Ag1 Co5 Cu2 (space group Pm), +0.8% biaxial strain in the (100) plane by GGA-PBE => density of states within about 0.2 eV of the Fermi energy 1.033 states/eV per atom, spin polarization near the Fermi level -72.14 %, maximum local spin moment 1.725 μ_B, E(ε) − E(0) 1.205 meV/atom, ⟨σ∥⟩ (tension positive) 2.016 GPa
Si5 Ti1 W3 (space group Cm) by GGA-PBEsol => density of states within about 0.2 eV of the Fermi energy 0.396 states/eV per atom
Ti5Nb (space group Pmm2), -3% biaxial strain in the (001) plane by GGA-PBEsol => density of states within about 0.2 eV of the Fermi energy 1.161 states/eV per atom, E(ε) − E(0) 25.30 meV/atom, ⟨σ∥⟩ (tension positive) -7.642 GPa
Au4 Br2 Cl1 N3 (space group C2), +3% uniaxial strain along [100] by rev-vdW-DF2 (remark: doubtful) => density of states within about 0.2 eV of the Fermi energy 0.274 states/eV per atom
Mo1 Nb1 Ru2 (space group P4mm) by GGA-PBE => density of states within about 0.2 eV of the Fermi energy 1.165 states/eV per atom, mean Fermi velocity ⟨vF⟩ 2.775 10⁵ m/s
C2 Hf1 W1 (space group P4/mmm) by GGA-PBE => density of states within about 0.2 eV of the Fermi energy 0.360 states/eV per atom, mean Fermi velocity ⟨vF⟩ 7.610 10⁵ m/s, Hill-averaged shear modulus GH 199.9 GPa, aggregate Young's modulus Y (VRH) 490.9 GPa, elastic tensor component C11 536.5 GPa, elastic tensor component C12 241.3 GPa
Ag2 O4 Pb1 Sn1 (space group P-3m1), at 4 GPa by r²SCAN => density of states within about 0.2 eV of the Fermi energy 0.316 states/eV per atom
Co1 Ge1 Pt5 Si2 (space group Amm2) by revPBE => density of states within about 0.2 eV of the Fermi energy 0.507 states/eV per atom, spin polarization near the Fermi level -24.79 %
Co3 Fe1 (space group P-3m1), on the lattice of Co3Al by GGA-PBE (remark: doubtful) => density of states within about 0.2 eV of the Fermi energy 1.280 states/eV per atom
Fe1 S2 Se2 V1 (space group P-6m2) by rVV10 => density of states within about 0.2 eV of the Fermi energy 0.621 states/eV per atom, spin polarization near the Fermi level -27.61 %, maximum local spin moment 1.708 μ_B
K2FeCoSe4 (space group C2), +2.4% biaxial strain in the (001) plane by GGA-PBE => density of states within about 0.2 eV of the Fermi energy 0.488 states/eV per atom, spin polarization near the Fermi level 84.76 %, maximum local spin moment 2.771 μ_B, E(ε) − E(0) 2.522 meV/atom, ⟨σ∥⟩ (tension positive) 0.636 GPa
Mo1 Pt1 Se4 (space group P-3m1) by r²SCAN (remark: doubtful: the average over energy may be far from the value at the Fermi level itself, and can even change the other way) => density of states within about 0.2 eV of the Fermi energy 0.220 states/eV per atom